Simulation summary

| Crystal | Symmetry | System | Method | Remark | Result |
|---|---|---|---|---|---|
| Ir<sub>2</sub>RuTiO<sub>8</sub> | Cmm2 | neutral Ti-on-Ir antisite defect (TiIr) (site 2 of 2), supercell size: 24 atoms | DFT-PBE | - | average displacement of first-nearest-neighbor atoms away from the defect site -0.019 angstrom; greatest distance moved by any host atom 0.061 angstrom |
| Ga<sub>5</sub>InN<sub>6</sub> | Cm | neutral vacancy on the N sublattice (VN) (site 2 of 6), supercell size: 36 atoms | DFT-PBEsol | - | average displacement of first-nearest-neighbor atoms away from the defect site -0.009 angstrom; greatest distance moved by any host atom 0.063 angstrom |
| half-Heusler SnAuSc | F-43m | neutral Sn-on-Sc antisite defect (SnSc), supercell size: 24 atoms | DFT-PBEsol | - | average displacement of first-nearest-neighbor atoms away from the defect site 0.041 angstrom; greatest distance moved by any host atom 0.041 angstrom |
| Zn<sub>3</sub>Mg<sub>3</sub>S<sub>5</sub>Se | P3m1 | neutral vacancy on the S sublattice (VS) (site 3 of 5), supercell size: 36 atoms | DFT-r2SCAN | - | average displacement of first-nearest-neighbor atoms away from the defect site -0.223 angstrom; greatest distance moved by any host atom 0.267 angstrom |
| Ti<sub>2</sub>ZrBa<sub>3</sub>O<sub>9</sub> | Amm2 | neutral Zr-on-Ti antisite defect (ZrTi), supercell size: 30 atoms | DFT-r2SCAN | doubtful: the result may have an error that comes from the set-up or the analysis | average displacement of first-nearest-neighbor atoms away from the defect site 0.115 angstrom |
| cobalt triantimonide skutterudite | - | neutral Sb-on-Co antisite defect (SbCo), supercell size: 32 atoms | DFT-r2SCAN | - | average displacement of first-nearest-neighbor atoms away from the defect site 0.300 angstrom; greatest distance moved by any host atom 0.329 angstrom |
| Ga<sub>3</sub>InSe<sub>3</sub>S | P3m1 | neutral Ga-on-In antisite defect (GaIn), supercell size: 32 atoms | PBE+D3(BJ) | - | average displacement of first-nearest-neighbor atoms away from the defect site -0.139 angstrom; greatest distance moved by any host atom 0.204 angstrom |
| Al<sub>3</sub>Ga<sub>3</sub>NP<sub>5</sub> | Cm | neutral P-on-Ga antisite defect (PGa) (next to 2 N and 2 P), supercell size: 36 atoms | DFT-PBE | - | average displacement of first-nearest-neighbor atoms away from the defect site 0.162 angstrom; greatest distance moved by any host atom 0.435 angstrom |
| ZnNaP | P4/nmm | neutral vacancy on the P sublattice (VP), supercell size: 24 atoms | DFT-PBEsol | - | average displacement of first-nearest-neighbor atoms away from the defect site -0.108 angstrom; greatest distance moved by any host atom 0.113 angstrom |
| AlGa<sub>2</sub>InO<sub>6</sub> | R3 | neutral vacancy on the Ga sublattice (VGa) (site 2 of 2), supercell size: 40 atoms | DFT-PBEsol | - | average displacement of first-nearest-neighbor atoms away from the defect site 0.176 angstrom; greatest distance moved by any host atom 0.250 angstrom |
| HfSi<sub>3</sub>O<sub>8</sub> | C2 | neutral vacancy on the Si sublattice (VSi) (site 2 of 2), supercell size: 24 atoms | DFT-PBEsol | - | average displacement of first-nearest-neighbor atoms away from the defect site -0.072 angstrom; greatest distance moved by any host atom 1.355 angstrom |
| CdZn3S2Se2 | P3m1 | neutral Zn vacancy (next to 4 Se), 32-atom cell | DFT-PBE | - | average displacement of first-nearest-neighbor atoms away from the defect site -0.091 angstrom; greatest distance moved by any host atom 0.187 angstrom |
| In2GaAsSb2 | Pm | neutral Ga-on-As antisite (next to 4 In), 24-atom cell | DFT-PBE | - | average displacement of first-nearest-neighbor atoms away from the defect site -0.010 angstrom; greatest distance moved by any host atom 0.071 angstrom |
| LuLa<sub>3</sub>O<sub>6</sub> | Cm | neutral vacancy on the La sublattice (VLa) (site 3 of 3), supercell size: 30 atoms | DFT (LDA) | - | average displacement of first-nearest-neighbor atoms away from the defect site 0.153 angstrom; greatest distance moved by any host atom 0.589 angstrom |
| delafossite silver indium oxide | R-3m | neutral vacancy on the O sublattice (VO), supercell size: 28 atoms | DFT-PBE | - | average displacement of first-nearest-neighbor atoms away from the defect site -0.143 angstrom; greatest distance moved by any host atom 0.483 angstrom |
| CuAu I | - | neutral Au-on-Cu antisite defect (AuCu), supercell size: 32 atoms | DFT-PBE | - | average displacement of first-nearest-neighbor atoms away from the defect site 0.046 angstrom; greatest distance moved by any host atom 0.076 angstrom |
| Zn<sub>2</sub>MgO<sub>3</sub> | P3m1 | neutral Mg-on-Zn antisite defect (MgZn) (site 3 of 4), supercell size: 36 atoms | DFT-PBEsol | - | average displacement of first-nearest-neighbor atoms away from the defect site -0.007 angstrom; greatest distance moved by any host atom 0.018 angstrom |
| MoWO<sub>6</sub> | P4mm | neutral vacancy on the Mo sublattice (VMo), supercell size: 32 atoms | DFT-PBE | - | average displacement of first-nearest-neighbor atoms away from the defect site -0.395 angstrom; greatest distance moved by any host atom 1.719 angstrom |
| willemite-II Si3N4 | I-43d | neutral Si vacancy, 28-atom cell | DFT-PBEsol | - | average displacement of first-nearest-neighbor atoms away from the defect site 0.118 angstrom; greatest distance moved by any host atom 0.158 angstrom |
| LaPdCu4 | R3m | neutral Cu vacancy (11-fold site), 24-atom cell | DFT-PBEsol | - | average displacement of first-nearest-neighbor atoms away from the defect site 0.009 angstrom; greatest distance moved by any host atom 0.183 angstrom |
| Al<sub>3</sub>Ag | C2/m | neutral vacancy on the Al sublattice (VAl) (next to 3 Ag and 9 Al), supercell size: 36 atoms | DFT-PBE | - | average displacement of first-nearest-neighbor atoms away from the defect site -0.047 angstrom; greatest distance moved by any host atom 0.115 angstrom |
| CoMnNb<sub>2</sub>Sb<sub>2</sub> | R3m | neutral Mn-on-Co antisite defect (MnCo), supercell size: 24 atoms | DFT-PBE | - | average displacement of first-nearest-neighbor atoms away from the defect site -0.016 angstrom; greatest distance moved by any host atom 0.031 angstrom |
| Pt<sub>4</sub>TiZr<sub>3</sub>Si<sub>4</sub> | Pm | neutral Si-on-Pt antisite defect (SiPt) (site 1 of 4), supercell size: 24 atoms | DFT-r2SCAN | - | average displacement of first-nearest-neighbor atoms away from the defect site -0.016 angstrom; greatest distance moved by any host atom 0.194 angstrom |
| BST50 | I4mm | neutral vacancy on the Ba sublattice (VBa), supercell size: 40 atoms | DFT-PBE | - | average displacement of first-nearest-neighbor atoms away from the defect site 0.027 angstrom; greatest distance moved by any host atom 0.083 angstrom |
| Li2SiO3 | Cmc21 | neutral Li vacancy, 48-atom cell | DFT-r2SCAN | - | average displacement of first-nearest-neighbor atoms away from the defect site 0.144 angstrom; greatest distance moved by any host atom 0.197 angstrom |
| CdZnS2 | P3m1 | neutral Zn-on-Cd antisite (site 3 of 3), 36-atom cell | DFT-PBEsol | - | average displacement of first-nearest-neighbor atoms away from the defect site -0.162 angstrom; greatest distance moved by any host atom 0.212 angstrom |
| AgBiSeTe | R3m | neutral vacancy on the Te sublattice (VTe), supercell size: 28 atoms | DFT-PBE | - | average displacement of first-nearest-neighbor atoms away from the defect site -0.605 angstrom; greatest distance moved by any host atom 1.464 angstrom |
| beta-germanium nitride | P6<sub>3</sub>/m | neutral vacancy on the N sublattice (VN) (site 1 of 2), supercell size: 28 atoms | DFT-PBEsol | - | average displacement of first-nearest-neighbor atoms away from the defect site -0.116 angstrom; greatest distance moved by any host atom 0.118 angstrom |
| Ge3Si3C2 | P3m1 | neutral Si-on-Ge antisite (next to 1 Ge and 3 Si), 32-atom cell | DFT-r2SCAN | - | average displacement of first-nearest-neighbor atoms away from the defect site -0.028 angstrom; greatest distance moved by any host atom 0.031 angstrom |
| MoCrC2 | P-3m1 | neutral Mo-on-Cr antisite, 36-atom cell | DFT-PBEsol | - | average displacement of first-nearest-neighbor atoms away from the defect site 0.057 angstrom; greatest distance moved by any host atom 0.057 angstrom |
| Mo<sub>2</sub>SSe<sub>2</sub>Te | P2<sub>1</sub>/m | neutral vacancy on the Te sublattice (VTe), supercell size: 24 atoms | PBE+D3(BJ) | - | average displacement of first-nearest-neighbor atoms away from the defect site -0.077 angstrom; greatest distance moved by any host atom 0.103 angstrom |
| Ga<sub>2</sub>In<sub>2</sub>SSe<sub>3</sub> | P3m1 | neutral Se-on-S antisite defect (SeS), supercell size: 32 atoms | PBE+D3(BJ) | - | average displacement of first-nearest-neighbor atoms away from the defect site 0.045 angstrom; greatest distance moved by any host atom 0.045 angstrom |